Computed values

Compound & Space group & System & Theory & Remark & Result \\
\hline
HfB & Cmcm & (001) surface plane, 8.0 Å thick film & optB86b-vdW & doubtful: it includes the strain energy of another functional's geometry & surface energy 3.04 J/m² \\
ScIr$_{6}$Si$_{4}$ & P$\bar{6}$m2 & neutral Ir vacancy defect (4-fold site), 33-atom simulation cell & r2SCAN & - & density of states within about 0.4 eV of the Fermi level 0.317 states/eV per atom \\
SnSSe & C2/m & sheet, 2-layer & r2SCAN+D3(BJ)-ATM & - & ionization potential 6.45 eV \\
V$_{2}$Pt$_{3}$ & I4/mmm & (110) surface plane, 5.7 Å thick film & HSEsol & doubtful: it includes the strain energy of another functional's geometry & surface energy 3.00 J/m² \\